Calculated properties

[r2SCAN+rVV10] Mo(110) with 8.0 F per nm² on its terrace, etch step *MoOF + *F → MoOF2(g) (the Mo is an adatom, and takes F from the terrace), 1.12 nm² cell (remark: other bonds change too): zero-point correction to the activation barrier = -0.03 eV
[r2SCAN+rVV10] Sn-doped anatase TiO2 (7 Sn replacing Ti per 8 f.u.), single stress-free SQS cell, P-42m, axes as in undistorted anatase, a ≤ b (remark: this method missed its lab check): soft-mode frequency along a = 260 cm-1, soft-mode frequency along b = 260 cm-1, soft-mode frequency along c = 437 cm-1, soft-mode share of the ionic permittivity along a = 0.26, soft-mode share of the ionic permittivity along b = 0.26, soft-mode share of the ionic permittivity along c = 0.90